Task: estimate the HSE06-D3(BJ)//r2SCAN+rVV10 with a ωB97M-V cluster correction result for the etch step (*O)2Si(CH3)2 + HF(g) + HF(g) → (*O)2SiF(CH3) + CH4(g) + HF(g) (HF replacing CH3, with a second HF as the proton's relay) on a-SiO₂ (4.1 Si-CH₃/nm²) (Si center, neighbors before reaction O (1.64 Å), O (1.65 Å), C (1.84 Å) and C (1.85 Å), scission of the 1.85 Å bond, 1.45 nm² cell) (remark: r2SCAN+rVV10 missed its lab check on barriers; may include the release of crowding strain; one patch of a glass that a learned potential made; one site of one small amorphous model).
Answer: activation barrier (from the adsorbed state) 2.20 eV, transition-state energy (relative to the separated reactants) 1.38 eV and reverse barrier (from the adsorbed products) 3.47 eV

Q: What does ωB97M-V//r2SCAN+rVV10 give for the etch step (*Si)2(*SiCl)SiCl + HCl(g) → (*Si)(*SiCl)SiCl2 + *SiH (HCl breaking the Si-Si back bond) on Si(100)-(2×1) slab fully Cl-capped at the dimers, one Cl per dimer atom (simulation cell with a 1.18 nm² cross-section parallel to the surface) (remark: r2SCAN+rVV10 missed its lab check on barriers)?
A: The activation barrier (from the adsorbed state) is 1.81 eV, the transition-state energy (relative to the separated reactants) is 1.66 eV, the reverse barrier is 1.63 eV and the overall barrier (largest rise from any state to a later one) is 1.81 eV.

Task: estimate the RPBE//r2SCAN+rVV10 result for the etch step (*Si)GeCl3 → *SiCl + GeCl2(g) (GeCl2 leaving; once the site has reacted with 2 HCl) on Cl/Si₀.₅Ge₀.₅(100)-(2×1) at a coverage of one Cl on each dimer atom (Ge site with initial bond lengths Ge–Cl 2.15, 2.16, 2.16 Å and Ge–Si 2.45 Å, 2.16 and 2.45 Å bonds cleaved, 1.22 nm² cell) (remark: r2SCAN+rVV10 missed its lab check on barriers; includes the strain of a crowded layer; one random arrangement of the alloy).
Answer: activation barrier 0.61 eV

Q: What does HSE06-D3(BJ)//r2SCAN+rVV10 give for the reaction N-H* + Sn(NMe2)4 → N-Sn(NMe2)3* + HNMe2 (first ligand exchange) on (0001) surface of β-Si₃N₄ covered by 6.0 NH₂ and 6.0 NH per nm² (cell cross-section 1.50 nm² parallel to the surface) (remark: r2SCAN+rVV10 missed its lab check on barriers; a higher saddle may lie on the way)?
A: The activation barrier (from the adsorbed state) is 1.09 eV, the transition-state energy (relative to the separated reactants) is 0.13 eV and the reverse barrier (from the adsorbed products) is 0.42 eV.